compound; space group; system; functional; remark; γ_surf [J m-2]
Ga₃InTe₄; R3m; (011̄8) surface; r2SCAN+rVV10; may be polar; 0.41